When a Ga atom (bonded to 4 O at 1.82 to 1.87 Å) (the 2nd highest in coupling of 3 such) in amorphous InGaZnO4 of low density (5.24 g/cm³) (defect-free, quenched sample 4) is calculated with LAK on r2SCAN geometries (remark: such values missed their lab check; a learned potential made the glass), the quadrupole interaction constant C_Q of the ⁷¹Ga nucleus is 14.0 MHz.